AgNi (space group Cmmm, #65); DFT-PBEsol; avg. Fermi velocity v_F 2.998 10⁵ m/s; highest spin magnetic moment among all atomic sites 0.188 μ_B